Calculated properties

At the RPBE on r²SCAN geometries level, Cd_N in niobium nitride Nb₄N₃ [I4/mmm] (lowest-energy inequivalent site) (remark: not checked against measurements) shows a solution energy (against bulk Cd and N2) of 8.86 eV. At the rev-vdW-DF2 level, an ordered monolayer of the amine C12H27N (R-NH2 → RNH2*, R = dodecyl) on clean Ti(0001) (coverage 3.85 molecules nm⁻², 2 per surface cell) (remark: not checked against measurements; r2SCAN+rVV10's magnetism here may be an artefact) shows a work function of the uncoated surface of 4.59 eV. According to r²SCAN+rVV10, the reaction In(CH3)3(g) → In(CH3)2* + CH3* (dissociative adsorption; In(CH3)2 goes to the As atom and CH3 to the Ga atom) at two bonded surface atoms (bare Ga and bare As) on clean GaAs (110) (cell cross-section 1.35 nm² parallel to the surface) has a length of the new In-As bond in the product of 2.64 Å and a length of the new C-Ga bond in the product of 1.97 Å. According to rev-vdW-DF2, H₂O on Ru(0001) with 1.3 DMBD nm⁻² preadsorbed (1.59 nm² cell, dmbd: 2,3-dimethylbutadiene) has a shortest bond from adsorbate O to surface Ru of 2.33 Å and a O-H bond length within the adsorbate of 0.98 Å. At the RPBE on r²SCAN geometries level, Ca_Si in nickel silicide Ni₃Si [Pm3̄m] (chemical-potential range limited by precipitation of the pure elements or by vacancies forming spontaneously, without other compounds as competing phases) (remark: not checked against measurements) shows a solution energy (Ni-rich, Ca from bulk Ca) of 1.39 eV and a solution energy (Si-rich, Ca from bulk Ca) of 3.10 eV. According to DD-r²SCAN, Pt_Si in 3C-SiC (spin state with total moment 1 μB for defect charge +1 and 2 μB for defect charge 0) (remark: the spin is unsure; the carrier changes its orbital on the way; such barriers missed their lab check, and real ones can be far lower) has a Marcus capture barrier (electron capture at charge +1) of 0.81 eV and a Marcus capture barrier (hole capture at charge 0) of 0.92 eV. According to PBEsol, the band of the Si-O stretch of O bonded to Si and Zn (one mode per cell) at the reacting site after the step Zn-O-H* + HfCl4 → Zn-O-HfCl3* + HCl (earlier: ZnMe2 binds at O-H and loses Me as CH4, then H2O replaces the grafted group's Me with OH, releasing CH4) on α-cristobalite SiO₂(101) slab bearing 4.9 single silanols (≡Si-OH) per square nanometer of surface (cell covering 1.6 square nanometres) (remark: the product may have lower forms) has a mean length of the stretching bonds of 1.596 Å. According to RPBE//rev-vdW-DF2, the reaction ZrCl4* + Al* → ZrCl3* + AlCl* on Al-terminated D023-ZrAl3(110) (remark: this method puts whole depositions too far uphill) has a reaction energy (each species adsorbed separately) of 0.59 eV. According to RPBE//r²SCAN+rVV10, the reaction OH(surface) + HCl(g) → Cl(surface) + H2O(g) on OH/H₂O-terminated GaN(0001) (3:1, one ligand on every top Ga) after OH-to-Cl exchange at 8.6 sites/nm² (simulation cell with a 1.05 nm² cross-section parallel to the surface) (remark: not checked against measurements; a rebuilt layer, which a real surface needn't reach; the polar slab has an unscreened field; the starting surface has a lower form) has a mean reaction energy (from zero up to this coverage) of -0.30 eV and a mean reaction energy (from 5.7 per nm² up to this coverage) of 0.20 eV. According to r²SCAN ΔSCF on r²SCAN+rVV10 geometries, a surface O atom (bonded to H and Zn, and to In of the adsorbate; 0.5 Å above the adsorbate-free surface's top heavy atom) beside the adsorbed product of the step O-H* + In(acac)3 → O-In(acac)2* + Hacac on hydroxylated w-ZnO(0001) with a bridging OH coverage of 5.6 nm⁻² (coverage 0.92 × 10¹⁴ cm⁻²) (remark: its lab check passed, but had no case like this; the slab has an unscreened polarization field; the product may have lower forms) has a final-state (screening) part of the O 1s shift (relative to the substrate's own line) of 1.08 eV. At the PBEsol on HSE06 geometries level, Na_C in cubic diamond (C) (-2 charge state, S = 1/2, near-C3v symmetry) (remark: not a gapped ground state in this method) shows a net spin on all the C atoms of 0.94 electrons and a net spin on all the Na atoms of 0.06 electrons. According to HSE06 on r²SCAN geometries, an O atom (bonded to 2 In and 1 Ga; 3.21 Å from the defect) at interstitial H (charge +1; as a hydroxyl; nearest metals Ga at 2.5 Å, In at 2.6 Å, Ga at 2.6 Å, In at 2.6 Å and Ga at 2.7 Å) in amorphous In-Ga-O with In:Ga = 1:5 (remark: such values missed their lab check; a learned potential made the glass) has a quadrupole coupling C_Q of ¹⁷O of 5.87 MHz. According to rev-vdW-DF2, CH₃ adsorbed on Al-terminated γ-TiAl(110) precovered with 8.8 Cl per nm² (1.37 nm² of surface per periodic cell) (remark: the surface itself rearranges; the layer has a lower arrangement that the search missed; the search may have missed a lower arrangement of the layer; may include a further rebuilding of the surface; the layer is metastable) has a shortest bond from adsorbate C to surface Al of 1.96 Å and a C-H bond length within the adsorbate of 1.10 Å. At the r²SCAN on HSE06 geometries level, F on O's site next to Zr on La's site in hexagonal La2O3 [P-3m1] (charge +1, spin 1/2, on the O site with 6 La at a mean 2.73 Å, about C1 symmetry, nucleus: Zr with 5 O at 2.06 to 2.16 Å, part of the defect and with the most spin) shows a net spin on the atom (in its Voronoi cell) of 0.294 electrons. At the r²SCAN+rVV10 level, the reaction Sn-O + HBr → Sn-Br + H-O of one molecule with one Sn-O bond in a-SnO₂ (in the product structure for one 1.93 Å bond of the attacked SnO5 unit, selected for low transition-state energy, the leaving O bridging 2 Sn at an angle of 128°) (remark: a learned potential made the glass; the molecule falls apart with no barrier; the attacked bond doesn't fully break) shows a distance from the attacked Sn to the leaving O of 2.16 Å, a distance from the attacked Sn to the molecule's Br of 2.43 Å, a distance from the molecule's Br to the transferred H of 2.57 Å and a distance from the leaving O to the transferred H of 0.98 Å. At the DLPNO-CCSD(T)/CBS//B3LYP-D4 plus ωB97M-V/SMD solvation level, Si–Si bond scission in SiH(OH)₂-SiH₃ (Si cluster model) by aqueous F⁻ in the presence of NH₄⁺ (1 M pre-complexed etchant, +3 explicit H2O, associative route) (remark: this method missed its lab check) shows a Gibbs energy barrier at 25 °C (largest rise from the reactants or any minimum reached first) of 53.7 kJ/mol and a log10 of the Eyring rate per bond in s⁻¹ (25 °C, 1 mol/L of preassociated etchant) of 3.4. According to r2SCAN, the gallium phosphide GaP [F4̄3m] ((111)[112̄] shear loading, all other σij = 0) has a distance between the Ga-P neighbours that the load stretches most (at 38.5% shear strain) of 2.450 Å, a distance between the Ga-P neighbours that the load stretches most (at 42% shear strain) of 2.461 Å, a distance between the Ga-P neighbours that the load stretches most (at 45.5% shear strain) of 2.472 Å, a distance between the Ga-P neighbours that the load stretches most (at 49% shear strain) of 2.482 Å and a distance between the Ga-P neighbours that the load stretches most (at 52.5% shear strain) of 2.493 Å. According to HSE06 (relaxed in HSE06), the Cl dopant at the O site of amorphous In-Ga-O with cation ratio In:Ga = 2:1 (site: O, original coordination: 2 Ga (1.87, 1.89 Å) + 2 In (2.41, 2.47 Å), Fermi level: CBM, reference states: ½Cl₂ and ½O₂) (remark: a learned potential made the glass; not checked against measurements; one site in one model; includes a lasting rearrangement of the glass) has a formation energy (charge +1) of 1.92 eV. At the r2SCAN level, an O atom (bonded to 2 In and 2 Zn; 3.40 Å from the defect) at interstitial H (charge -1; as a hydroxyl; nearest metals In at 2.4 Å, Zn at 2.5 Å, Zn at 2.5 Å, In at 2.6 Å and Zn at 3.4 Å) in amorphous In-Zn-O with In:Zn = 1:2 (remark: such values missed their lab check; a learned potential made the glass; it may ionize in a larger cell; metals trap two of the electrons, and in HSE06 such forms are almost never as stable as charge +1) shows a quadrupole coupling C_Q of ¹⁷O of 2.33 MHz and a field-gradient asymmetry η of 0.18. According to optB88-vdW on rev-vdW-DF2 geometries, an ordered monolayer of the carboxylic acid C7H6O2 (R-COOH → RCOO* + H*, R = phenyl, H* on a surface anion) on bare β-Ga₂O₃(010) (coverage 1.46 molecules nm⁻², 1 per surface cell) (remark: not checked against measurements; the uncoated surface has a lower, rebuilt form) has a reaction energy per molecule (from the uncoated surface and the gas, negative if favourable) of -3.44 eV. According to r2SCAN, Au on In's site in zinc-blende InAs [F-43m] (neutral, 2 unpaired electrons) has a displacement of Au from the lattice site of 0.07 Å. At the B3LYP-D4/C-PCM level, the reaction of aqueous F⁻ and NH₄⁺ with Si(SiH₃)F₂-H that breaks its Si-H bond (a cluster representing silicon) (1 M pre-complexed etchant, +3 explicit H2O, associative route) (remark: this method missed its lab check) shows a Gibbs energy rise at 25 °C (between the two points that set ωB97M-V's barrier) of 96.3 kJ/mol. At the r2SCAN level, 4H-SiC (P63mc) with Mn on 1.56% of the Si sites (7.6×10²⁰ cm⁻³) (periodic array of neutral dopants, site beside 4 C (quasi-cubic), at the undoped r2SCAN lattice, site symmetry 3m, no spin-orbit coupling) (remark: not checked against measurements; another form is close in energy, and other methods may prefer it) shows a shift on doping of the lowest level into which the conduction band edge splits (minority spin) of -0.142 eV, a spectral weight of the lowest level into which the conduction band edge splits (minority spin) of 51 %, a shift on doping of the second-lowest level into which the conduction band edge splits (minority spin) of -0.041 eV, a spectral weight of the second-lowest level into which the conduction band edge splits (minority spin) of 12 %, a shift on doping of the third-lowest level into which the conduction band edge splits (minority spin) of 0.125 eV and a spectral weight of the third-lowest level into which the conduction band edge splits (minority spin) of 21 %. According to DD-r²SCAN + one-dimensional multiphonon theory with HSE06 coupling, the (Oᵢ + Oᵢ) complex in β-Si₃N₄ [P6₃/m] (N↑ − N↓ equivalent to 0 μB at q = 0 and 1 μB at q = -1, higher-lying local minimum at q = 0) (remark: from an extrapolated curve; such values missed their lab check badly, and real capture can be far faster) has a direct multiphonon capture cross-section at 300 K (hole capture at charge -1) of 1.3e-15 cm².